Calculated properties

[PBEsol+D3(BJ)] AgSn (space group No. 99) (remark: doubtful: it includes the strain energy of another functional's geometry): formation energy from the elements = 0.0 eV atom⁻¹
[HISS] ordered NbMnNiAl0.75Ga0.25 (space group No. 215): volume = 13 Å³ per atom
[vdW-DF-C09] Ir7Ge (space group Fm-3m): density of states within about 0.2 eV of the Fermi energy = 0.785 states/eV per atom
[DFT (r2SCAN)] La4Y2Si3Se3 (space group C2/m): density = 5.153 g/cm^3, nearest-neighbor distance averaged over all atoms = 2.988 Å, lattice parameter along the a axis = 7.453 Å, lattice parameter b = 12.88 Å, cell length c = 7.516 Å, β (conventional cell) = 109.6 °
[rev-vdW-DF2] C4Nb5Zr (space group No. 156): density of states within about 0.2 eV of the Fermi energy = 0.609 states/eV per atom
[rMS-RPBEl] As4HfNbTi4Zr2 (space group No. 38) (remark: doubtful: it includes the strain energy of another functional's geometry): formation energy from the elements = -0.9 eV atom⁻¹
[MACE-MPA-0 (machine-learned potential)] GeSc2Te (space group No. 156), P3m1 chemical order, 38% hetero-pairs: bulk modulus K = 61 GPa
[AM05] ordered Sn0.5Si0.5O2 (space group No. 65): volume = 10 Å³ per atom